DFT results

compound; case; method; remark; activation energy of the vacancy hop relative to Ni's own (barrier difference less binding) [eV]
Al substituting for Ni in amorphous Ni50Ta50; mean over sites; PBEsol on r2SCAN geometries; "the same calculation in r2SCAN missed its lab check; a learned potential made the glass; only 2 sites gave a value; sites were chosen for an easy hop of the host's atom"; 0.23
Al substituting for Ni in amorphous Ni60Nb40; mean over sites; DFT-r2SCAN; "this method missed its lab check; a learned potential made the glass; only 1 site gave a value; sites were chosen for an easy hop of the host's atom"; -0.21